Simulation summary

crystal  symmetry  system  method  remark  electron work function [eV]
titanium disilicide  Fddd  free-standing 1.24 nm thick (010) film, a < b < c, 18 atomic layers thick, both surfaces Si-terminated, cut 0.72 Å above the next Ti plane  PBEsol on rescaled r2SCAN geometries  this method missed its lab check on elements' work functions  4.52